First-principles data

Task: estimate the hybrid DFT (HSE06) result for Pd substituting for Ni (site 1 of 2) in Ni3V2O8 (Cmce) (1 in 6) (remark: doubtful: it includes the strain energy of another functional's geometry).
Answer: substitution energy 3.7 eV

Task: estimate the PET-OMat-S (machine-learned potential) result for a neutral Au antisite on the K site in K2AuSb (Cmcm, orthorhombic) (32-atom cell, from the pure elements).
Answer: formation energy 0.7 eV